DFT results

| crystal | space group | system | method | remark | result |
|---|---|---|---|---|---|
| Sc5Fe | C2/m | (100) surface, 15.3 Å film | vdW-DF-C09 | - | density of states within about 0.2 eV of the Fermi level 1.368 states/eV per atom |
| CrIr2Rh | Ama2, No. 40 | Fe_Rh center, 1 in 8 | DFT-r2SCAN | - | lattice constant a 4.317 Å; lattice constant b 9.388 Å; lattice constant c 5.399 Å; mean distance from the doped site to its 12 nearest neighbours 2.687 Å; change in volume per atom 0.122 % |
| TaCoRu | Imma, No. 74 | - | PET-OMat-S (machine-learned potential) | - | shear modulus (Hill average) 88.12 GPa; Young's modulus (Hill average) 236.2 GPa; highest zone-centre vibration of the computed cell 335.2 cm⁻¹; Poisson's ratio (Hill average) 0.340; longitudinal speed of sound in a polycrystal 5.221 km/s; transverse speed of sound in a polycrystal 2.568 km/s |
| La2Ag3CuAl4 | P-4m2 | - | DFT-HSE06 | - | density of states within about 0.4 eV of the Fermi level 0.515 states/eV per atom |
| Ca2Zn3Ge | Pmc21, No. 26 | - | r²SCAN+SOC | doubtful: it includes the strain energy of another functional's geometry | formation energy -0.5 eV/atom |
| Cd4ZnS4Te | Imm2 | - | DFT-HSE06 | - | lattice constant a 4.191 Å; lattice constant b 4.192 Å; lattice constant c 29.62 Å; density 4.920 g/cm³; mean distance to the nearest neighbour 2.534 Å; shortest distance between two atoms 2.409 Å |
| Ga4Ge2SeS | I-4, No. 82 | - | DFT-HSE06 | - | electron effective mass 0.07 m_e |
| Ta2Ti3C5(010) surface | Immm, No. 71 | 8.7 Å film | PET-OMat-S (machine-learned potential) | - | surface energy 1.5 J/m2 |
| NbPd2(110) surface | I4/mmm, No. 139 | 9.4 Å film | SCAN+rVV10 | doubtful: it includes the strain energy of another functional's geometry | surface energy 2.1 J/m2 |
| Mg4Pt2GaSi(11-20) surface | P-6m2, No. 187 | 10.8 Å film | DFT-HSE06 | - | work function 4.3 eV |
| WMoSiGe3 | Amm2, No. 38 | neutral W_Mo center, 36-atom cell | r²SCAN+SOC | - | density of states within about 0.4 eV of the Fermi level 0.182 states/eV per atom |
| AuCu2(001) surface | I41/amd, No. 141 | 5.7 Å film | DFT-HSE06 | doubtful: the k-mesh, or the interpolation on it, may be too coarse | work function 4.6 eV |